polar orthorhombic HfO2 [Pca21], carbon at the oxygen position complexed with silicon at the hafnium position, charge +1, spin 1/2, on the O site with 4 Hf at a mean 2.18 Å, about C1 symmetry, nucleus: Hf with 7 O at 2.01 to 2.36 Å, 3.23 Å from the atom with the most spin
functional: r2SCAN on HSE06 geometries
remark: the electron may be partly the host's own; the isotropic part lacks core polarization
isotropic hyperfine coupling constant of ¹⁷⁷Hf: 13.8 MHz
dipolar ¹⁷⁷Hf hyperfine coupling constant T (A∥ = a_iso + 2T): 1.70 MHz